Computed values

Calculations on MgHg2Pb2Se5 in I-4m2 with DFT (PBEsol) yield a ΔH_f of -0.41 eV/atom.
Calculations on ZrTaFe7 in Cm with MACE-MPA-0 (machine-learned potential) yield a B_0 of 171 GPa.
With DFT (PBEsol), we obtain for ordered Mg0.4Zn0.6O in Imm2 (remark: doubtful) a directionally averaged hole effective mass (harmonic mean) of 0.771 m0.
Calculations on Bi3SbSe2Te4 in Pm ((010) in-plane biaxial strain of +2%) with PET-MAD-S 1.6+D3(BJ) (machine-learned potential) yield a volume of 33.1 Å^3/atom.
Calculations on NdCN2F in Cmcm with HSE06 hybrid DFT yield a computed electronic band gap of 3.36 eV.
Calculations on Fe4SnC2Se in P-6m2 with r2SCAN meta-GGA yield a volume of 12.0 Å^3/atom.
Calculations on Pd2ScTe3 in P-3m1 with DFT (PBEsol) yield a density of states within about 0.4 eV of the Fermi energy of 0.512 states/eV per atom.
Calculations on TiCoNi2 in P4/mmm (at the lattice parameters of TiNi2Pd) with SevenNet-0 (machine-learned potential) (remark: doubtful: it relaxed to a cell whose proportions differ from the given one's by over 8%) yield an elastic stiffness c44 of 70.74 GPa, a Poisson's ratio (Hill) of 0.380, a v_L (polycrystal) of 5.126 km s⁻¹, a polycrystalline transverse sound velocity of 2.257 km s⁻¹ and a Debye temperature from elastic wave velocities of 323.9 K.